Formula	Space group	Case	Theory	Remark	Result
Sn₄GeSi₃	P3m1	at 3 GPa	hybrid DFT (HSE06)	-	D(E) averaged from about 0.2 eV below to about 0.2 eV above EF 0.164 states/eV per atom
LaIr₂Zn₂	I4/mmm	+3.6% shear strain between [100] and [001]	r²SCAN+SOC	-	D(E) averaged from about 0.2 eV below to about 0.2 eV above EF 0.457 states/eV per atom
Mg2ScWO6	R3	-	r²SCAN+rVV10	-	D(E) averaged from about 0.2 eV below to about 0.2 eV above EF 0.692 states/eV per atom
Ge₅Si₇C₄	Pm	+2% uniaxial strain along [001]	DFT (r2SCAN)	-	distance from germanium to the furthest atom in its first coordination sphere 2.406 angstrom; mean ε_trans -0.496 %
Ga₅NP₄	Imm2	-	hybrid DFT (HSE06)	-	calculated electronic band gap 1.11 eV
Li₂PbSnS₂Se₂	P2	+1.5% biaxial strain in the (001) plane	hybrid DFT (HSE06)	-	lattice constant a 6.914 angstrom; b-axis lattice constant 6.974 angstrom; unit-cell edge length c 8.127 angstrom; crystal density 4.762 g/cm3; average nearest-neighbour interatomic distance 2.518 angstrom; minimum distance from S to its nearest neighbors 2.392 angstrom
Ru₂Ga₂Ge	P3̄m1	-	DFT-LDA	-	D(E) averaged from about 0.2 eV below to about 0.2 eV above EF 0.528 states/eV per atom
GaAl₄As₄Sb	Imm2	+0.75% biaxial strain in the (001) plane	LC-ωPBE	doubtful: the k-mesh, or the interpolation on it, may be too coarse	calculated lowest direct band-gap energy E_dir 7.190 eV
InGa₂Al₃N₆	P3m1	-2.25% biaxial strain in the (0001) plane, other dimensions held	PBE0@PBE	-	calculated lowest direct band-gap energy E_dir 3.003 eV
Sr₃AsClBr₂	P4/mmm	-0.5% biaxial strain in the (001) plane	DFT (r2SCAN)	-	calculated electronic band gap 1.83 eV
Na₂AuGaF₆	C2/m	-	SOGGA11	-	calculated lowest direct band-gap energy E_dir 3.770 eV
Ca₈Pd₅AuZn₂	Fmm2	Fmm2 order with 17% unlike pairs	r²SCAN+SOC	doubtful: it includes the strain energy of another functional's geometry	ΔHf -0.63 eV per atom
Sn₂Ge₅Te₇	R3̄m	-	SG4	doubtful: it includes the strain energy of another functional's geometry	ΔHf -0.15 eV per atom
Mn₂V₃Pt₂Ni₃	P4/mmm	-	DFT (PBEsol)	-	crystal density 11.03 g/cm3; average nearest-neighbour interatomic distance 2.548 angstrom; lattice constant a 2.629 angstrom; unit-cell edge length c 18.05 angstrom; ⟨dNN⟩ (V site, 12-fold coordination) 2.598 angstrom
RuNi₃Cu₄	P4̄m2	-	DFT (PBEsol)	-	volume 11.3 Å³/atom
Al₅NPAs₃	R3m	-	HSE12s	-	calculated lowest direct band-gap energy E_dir 0.576 eV
Be₃CdMg₃S₇	R3m	-	DFT (PBEsol)	-	ΔHf -1.05 eV per atom
Hf₂Sn₃S₄Se₆	P3m1	+1.5% biaxial strain in the (0001) plane	rev-vdW-DF2	-	electron band mass 0.58 m0
Cr₂TaNbC₄	R3̄m	R-3m order with 20% unlike pairs	DFT (PBEsol)	-	net spin moment 0.32 μB/atom
MgPbSSe	P6̄m2	+1.6% biaxial strain in the (0001) plane, other dimensions held	GW (G0W0@PBE)	-	calculated lowest direct band-gap energy E_dir 1.293 eV
Pb3S2Te	C2/m	Immm order	AM05	doubtful: it includes the strain energy of another functional's geometry	E − E(C2/c ordering) 2.799 meV atom⁻¹
AgGaSeSO₈	Cm	-	DFT (PBEsol)	-	threshold energy for strong absorption (10 per micrometer) 4.103 eV; reflectance R at λ = 589 nm 11.77 %; n(589 nm) 2.041; extinction coefficient k at 589 nm 0.073; n(193 nm) 2.043; extinction coefficient k at 193 nm 0.455
In₅AlAs₂P₄	P1	+0.5% biaxial strain in the (010) plane	hybrid DFT (HSE06)	-	electron band mass 0.09 m0
NiAs-type scandium monotelluride	-	-0.8% uniaxial strain along [11-20]	DFT-LDA	doubtful	average Fermi velocity 2.818 10⁵ m/s